Simulation summary

compound & space group & system & method & computed energy gap [eV] \\
\hline
C8H6IN & #2 & - & HSE06+D3 & 4.06 \\
In4GaAsSb4 & Imm2 & +1.6% biaxial strain in the (001) plane & DFT-PBEsol & 0.00 \\